DFT results

| compound | symmetry | method | remark | magnetic moment per atom [Bohr magnetons per atom] |
|---|---|---|---|---|
| O₉P₂SiV | P4/ncc | r2SCAN+U | the magnetic order is undecided | 0.0 |
| dysprosium iron boride (DyFeB₄) | Cmmm | DFT (r2SCAN) | 4f moments left out | 0.2 |
| hafnium titanium tantalum nitride (HfTi₂TaN₄) | C2/m | DFT (r2SCAN) | - | 0.0 |
| beryllium titanium oxide (BeTi₂O₅) | Cmcm | DFT (r2SCAN) | - | 0.0 |
| magnesium nickel fluoride (MgNiF₆) | R3̄ | DFT (r2SCAN) | - | 0.0 |
| lithium copper sulfide (LiCu₂S₂) | I4̄2d | DFT (r2SCAN) | - | 0.0 |
| TlLaSiO4 | P212121 | DFT (r2SCAN) | - | 0.0 |
| lead telluride (Pb₅Te₂) | R3̄m | DFT (r2SCAN) | - | 0.0 |
| scandium ruthenium germanide (Sc₂RuGe) | F4̄3m | hybrid DFT (HSE06) | - | 0.0 |
| scandium aluminum silicide (Sc₂Al₅Si) | P4/mmm | DFT (PBEsol) | - | 0.0 |
| zirconium ruthenium rhodium boride (Zr₂RuRh₅B) | I4mm | DFT (r2SCAN) | - | 0.0 |
| calcium erbium selenide (CaErSe₂) | P4/mmm | DFT (r2SCAN) | 4f moments left out | 0.0 |
| HgGa2Se2 | P-6m2 | r2SCAN+rVV10 | - | 0.0 |
| BaF₆Ge | R3̄m | DFT (r2SCAN) | - | 0.0 |
| FO₂V | Cmcm | r2SCAN+U | - | 0.0 |
| sodium bismuth sulfide (NaBiS₂) | R3̄m | DFT (r2SCAN) | - | 0.0 |
| calcium vanadium oxide (Ca₅VO₆) | C2/m | r2SCAN+U | - | 0.0 |
| gallium titanium oxide (Ga₂Ti₃O₇) | P2₁/m | r2SCAN+U | - | 0.0 |
| Ti3Ta7 | P2/m | DFT (PBEsol) | - | 0.0 |
| TlPS4 | I-4 | r2SCAN+rVV10 | - | 0.0 |
| rock salt CPa | - | DFT (r2SCAN) | - | 0.0 |
| MoOF4 | P4/n | DFT (r2SCAN) | - | 0.0 |
| C₄MgSi₄ | P6̄m2 | DFT (r2SCAN) | - | 0.0 |
| rhombohedral BN | - | r2SCAN+rVV10 | - | 0.0 |